{"compound": "acid hydrolysis of the Si-O bond in SiF3-OB(OH)2 (a borosilicate glass cluster model) with H3O⁺ in aqueous solution", "system": "3 further explicit waters, etchant at 1 mol/L, associative path", "method": "r2SCAN-D4/SMD//B3LYP-D4", "remark": "this method missed its lab check; in ωB97M-V/SMD it lies below a neighboring minimum, so is no barrier from that side; probably too high, as the hydronium must stay beside the bond", "free energy of the third activated complex (H transfer) relative to the sum of the individual reactant free energies at 25 °C [kJ/mol]": 44.0}
{"compound": "interstitial H in a stack of monoclinic HfO2(010) between W(110) electrodes", "system": "3.8 Å inside the electrode from interface 1, 9.4×10¹³ per cm²", "method": "DFT-PBEsol", "remark": "one site in one model; only its sign was checked against measurements", "electron injection barrier shift (positive = EWF increase) [eV]": -0.02}
{"compound": "TiO2 in its rutile form", "system": "(101) film at -3% biaxial strain, space group P21/c", "method": "r2SCAN+rVV10", "remark": "not checked against measurements", "strain energy relative to the unstrained cell [meV per formula unit]": 74.2, "mean in-plane stress σ_∥ (tension positive) [GPa]": -13.4}
{"compound": "baddeleyite-type HfO2", "system": "substitutional chromium on the hafnium site (CrHf), charge +2, spin 1, about C1 symmetry, nucleus: O with 3 Hf at 2.17 to 2.41 Å and 1 Cr at 2.18 Å, 2.18 Å from the atom with the most spin", "method": "DFT-HSE06", "remark": "a lower, rearranged state exists", "integrated p spin density inside the atomic PAW sphere [electrons]": 0.035}
{"compound": "Cu in place of one Ta atom in the top plane of the Ta(110) surface", "method": "RPBE on rescaled rev-vdW-DF2 geometries", "remark": "the same calculation in rev-vdW-DF2 missed its lab check on pure metals", "reaction energy ΔE for host + Cu(s) → Cu-substituted host + Ta(s) [eV]": 0.00, "segregation energy E_seg with respect to the same type of site at a depth of 4.6 Å (negative if this site is favoured) [eV]": -0.62}
{"compound": "yttrium atom replacing molybdenum in a free-standing 2H-MoS2 monolayer", "method": "r2SCAN+rVV10 + SOC", "remark": "such values missed their lab check", "(-/2-) charge transition level above the VBM [eV]": 1.81, "(-/2-) charge transition level below the CBM [eV]": -0.08, "ε(-1/-2) vs. vacuum [eV]": -4.31}
{"compound": "bare W(110)", "system": "tetrakis(ethylmethylamido)hafnium adsorbed on a full inhibitor layer of acetylacetone (enol) (bound by Hacac → C5H7O2* + ½ H2; 2.7 per nm²), 1.48 nm² cell", "method": "r2SCAN+rVV10", "shortest Hf–H distance between the molecule and an inhibitor (Hf in the molecule, H in the inhibitor) [Å]": 3.21, "z(Hf, precursor) − z(top heavy atom, undisturbed layer) [Å]": 3.7, "total Bader charge of the adsorbed molecule [e]": 0.01}
{"compound": "reaction Co(acac)2* → Co(CH3C(O)CHC(CH2)O)(acac)* + H* on Al/Co-terminated CoAl(110)", "system": "acac: acetylacetonate", "method": "optB88-vdW//rev-vdW-DF2", "remark": "the same calculation in rev-vdW-DF2 missed its lab check", "E_a from the adsorbed reactant [eV]": 0.07, "E_TS − E(gas-phase reactant) [eV]": -2.50}